Simulation summary

At the GGA-PBE level, a silicon-for-phosphorus substitution (site 1 of 2) in a sheet of Ag1 Bi1 P2 S6 (1 in every 6 substituted) shows a work function φ of 6.08 eV.